DFT (r2SCAN) gives an O atom (neighbours Ga at 1.84 Å (which has 4 O), Zn at 1.86 Å (4 O), In at 2.21 Å (6 O); 2.34 Å from the defect) at an O vacancy holding one H (charge +1; as H on metal; the missing O was bonded to 1 In and 2 Ga; nearest metals Ga at 1.9 Å, Ga at 2.1 Å, In at 2.3 Å, Zn at 2.8 Å and Zn at 3.1 Å) in amorphous InGaZnO₄ (a-InGaZnO₄) (remark: not checked against measurements; a learned potential made the glass; includes a lasting rearrangement of the glass; without the cell's charged background, about 0.2 eV higher per unit of positive charge; with the core hole its sign may differ) an initial-state O 1s core-level shift (CLS) from the mean O binding energy in the defect-free film of -0.07 eV and an initial-state chemical shift of the O 1s XPS binding energy from the same atom's defect-free value of 0.66 eV.
r2SCAN+rVV10 predicts that the reaction MoOF3* + H2 → MoHF3(OH)* on surface-methylated a-SiO₂ mimicking SiOCH (per nm²: 2.8 Si-CH₃, 1.4 OH) with O-MoOF₃* grafted by reaction of MoOF₄ at O-H* (byproduct HF) (in-plane cell area 1.45 nm²) (remark: not checked against measurements; one patch of a glass that a learned potential made; the reference surface relaxed to a lower form; the slab may have a lower form) has a transition-state energy referenced to the reactants at infinite separation of 2.00 eV and a reaction energy before product desorption, relative to the separated reactants of 0.98 eV.
rev-vdW-DF2//r2SCAN+rVV10 predicts that the reaction HfCpCl3 → Hf(C5H5)Cl2* + Cl* (HfCpCl3 = trichloro(cyclopentadienyl)hafnium) at a full inhibitor layer of (dimethylamino)trimethylsilane (bound by SiMe3(NMe2) → SiC5H14N* + ½ H2; 1.9 per nm²) on Ru (0001), bare (in-plane cell area 1.57 nm²) (remark: not checked against measurements; from a constrained structure, not a true saddle; the inhibitors move aside, over an unknown barrier; the top may be a constrained point on the way into the layer) has a transition-state energy referenced to the reactants at infinite separation of 0.07 eV and a change in transition-state energy on inhibition, inhibited minus uninhibited, most favourable site on each surface of 2.46 eV.